Calculated properties

* H on O's site in a stack of amorphous Al2O3 between Ru(0001) electrodes, 8.1 Å from the electrode's outer plane at interface 1, in the amorphous Al2O3, at a site bonded to 3 Al, 10.5×10¹³ per cm²: r²SCAN (remark: one site in one model; includes another atom's leaving its site; the charge is unsure) stable charge state for E_F at the electrode Fermi level 1 e